Simulation summary

Calculations on Eu4Zn7CuGa8 in I-42m with HISS (remark: not the ground state) yield a calculated band gap of 0.00 eV.

Calculations on neutral Ta_{i} in lutetium orthotantalate (LuTaO4) in P21/c (48-atom cell, from the pure elements) with PET-OMat-S (machine-learned potential) yield a defect formation enthalpy ΔHf of 4.42 eV.

Calculations on Zn_{V} in MgVO3 in Cmcm (8.33% Zn) with hybrid DFT (HSE06) yield a calculated energy separation between the highest filled and lowest empty states of 1.683 eV, a total magnetization of the cell of 9 μB and a maximum atom-resolved spin moment of 0.796 μB.

With hybrid DFT (HSE06), we obtain for the (100) facet of Zr4RhGe in I422 (13.1 Å film) an electronic density of states near the Fermi level (within about 0.2 eV) of 0.759 states/eV per atom.

With DFT (PBEsol), we obtain for LaRh3In4 in Im-3m a ΔEf of 0.06 eV atom⁻¹.

With r²SCAN+D3(BJ)-ATM+SOC, we obtain for the (100) facet of CsGaP in Immm (5.8 Å film) (remark: doubtful: the run may have ended in a false, metastable or unconverged electronic or spin state) a WF of 3.08 eV.

With PET-OMat-S (machine-learned potential), we obtain for BaSrNiF6 in P3m1 (remark: doubtful: the cell and its end members may not have kept one structure) a mixing enthalpy with respect to P-3m1 Ba2NiF6 and P-3m1 Sr2NiF6 of 14.01 meV atom⁻¹.

With HISS, we obtain for W_{Mo} (site 1 of 2) in Ta4NbMo2C7 in Cm (1 in 6) an electronic density of states near the Fermi level (within about 0.4 eV) of 0.251 states/eV per atom.

Calculations on Sc5Bi in Cmmm with DFT (r2SCAN) yield an electronic density of states near the Fermi level (within about 0.2 eV) of 1.528 states/eV per atom.

Calculations on a two-dimensional (2D) nanosheet of Ta2WMoO11 in R3m (2 layers) with rVV10 (remark: doubtful) yield a VBM depth below vacuum of 8.99 eV.

Calculations on the (110) surface of TaWSi4 in P4/mmm (6.8 Å film) with DFT (PBEsol) yield a WF of 4.33 eV.

With DFT (PBEsol), we obtain for neutral V_{Co} (next to 4 Ag, 4 Co and 4 Cu) in IrCo3Ag3Cu in P-4m2 (32-atom cell) an electronic density of states near the Fermi level (within about 0.4 eV) of 1.057 states/eV per atom, a DOS spin polarization near EF of -62.55 %, a total magnetization of the cell of 22.8 μB and a maximum atom-resolved spin moment of 1.857 μB.

With hybrid DFT (HSE06), we obtain for Ag_{Mg} in Mg2Rh in I4/mcm (1 in 16) a substitution energy of 1.10 eV.

Calculations on the (101) facet of Pd3CuGa2 in P4/mmm (11.7 Å film) with hybrid DFT (HSE06) yield an electronic density of states near the Fermi level (within about 0.2 eV) of 0.262 states/eV per atom.

Calculations on Cl substituting for S (site 1 of 2) in InPS2Se2 in P1 (1 in 12) with DFT (PBEsol) (remark: doubtful) yield a calculated largest gap near EF of 0.721 eV.

Calculations on La2YSn in P4/mmm with DFT (r2SCAN) yield a length of lattice vector a of 4.860 Å and a lattice parameter c of 5.199 Å.

Calculations on TiNbWAl in F-43m with DFT (r2SCAN) yield a length of lattice vector a of 6.404 Å.

With r²SCAN0, we obtain for neutral V_{F} in FrMnF3 in Pm-3m (30-atom cell) a calculated largest gap near EF of 3.518 eV, a calculated energy separation between the highest filled and lowest empty states of 2.056 eV, a total magnetization of the cell of 1 μB and a maximum atom-resolved spin moment of 4.519 μB.

With r²SCAN+SOC, we obtain for the (010) facet of ordered Hf0.5Zr1.5N in Amm2 (3.8 Å film) (remark: doubtful: it includes the strain energy of another functional's geometry) a surface energy γ of 2.19 J m-2.

With SG4, we obtain for Hf_{Y} (next to 4 Al and 4 Zn) in Y4ZnAl3 in P4/mmm (12.5% Hf) an electronic density of states near the Fermi level (within about 0.4 eV) of 0.510 states/eV per atom.

Calculations on the (11-20) surface of MgPbS2 in R-3m (5.8 Å film) with hybrid DFT (HSE06) yield an average nearest-neighbor distance ⟨dNN⟩ of 2.588 Å, a film thickness t from the outermost nuclear positions of 4.114 Å and a min. internuclear distance of 2.436 Å.

With hybrid DFT (HSE06), we obtain for Te_{S} (4-fold site) in magnesium disulfate (MgS2O7) in P-1 (1 in 8) a length of lattice vector a of 5.012 Å, a b-axis length of 7.021 Å, a lattice parameter c of 8.482 Å, an avg. dopant–NN distance (4 neighbors) of 1.811 Å and a relative change in volume per atom of 4.189 %.

With DFT (PBEsol), we obtain for Hg_{Zn} in SrPt2ZnIn in I-4m2 (1 in 5) an electronic density of states near the Fermi level (within about 0.4 eV) of 0.433 states/eV per atom.

Calculations on Hf4Zr8AgAu3 in I4/mmm with SCAN+rVV10 yield an electronic density of states near the Fermi level (within about 0.4 eV) of 0.828 states/eV per atom.